DFT results

crystal, space group, functional, remark, energy of formation [eV per atom], experimental value
ordered GeS₀.₅Se₀.₅, Pmn2₁, DFT-LDA, -, -0.29, -
Mn-Fe-Ni compound Mn₄FeNi₅, P4/mmm, DFT (r2SCAN), doubtful: it includes the strain energy of another functional's geometry, -0.22, -
lead aluminum zirconium oxide PbAl₂ZrO₆, R32, DFT (PBE), -, -2.54, -
ordered Sc₀.₅In₀.₅N, P4/mmm, DFT (PBE), -, -0.73, -
lanthanum silver tantalum oxide LaAgTa₂O₇, I4̄m2, DFT (PBE), -, -2.63, -
GaBAsSb, R3m, rev-vdW-DF2, -, 0.21, -
hafnium niobium oxide Hf₃NbO₈, P4̄m2, DFT (PBE), -, -3.21, -
Ge₃Pb₅C₅Sn₃, P3m1, rSCAN, doubtful: it includes the strain energy of another functional's geometry, 0.95, -
copper indium scandium oxide Cu₂InScO₄, P2/m, PW91, -, -1.77, -
GeSi11, Cm, PET-MAD-S 1.6 (machine-learned potential), -, 0.00, -
LaYTi2O6, P4/mmm, DFT (PBEsol), -, -3.22, -
molybdenum nitride Mo₂N, P6₃/mmc, DFT (PBE), -, -0.30, "Mo2N (phase not stated): formation enthalpy = -19.5 kcal/mol (298.15 K, combustion calorimetry)"
Zr₃Ge₃N₈, R3̄m, DFT (PBE), -, -0.54, -
HfNb3S4O4, Cmmm, DFT-LDA, -, -2.22, -
Fe-Co-Pd compound Fe₄Co₃Pd, Im3̄m, PET-OMat-S (machine-learned potential), -, 0.04, -
calcium zinc phosphide Ca₃Zn₄P₄, Immm, PET-OMAD-S (machine-learned potential), -, -0.64, -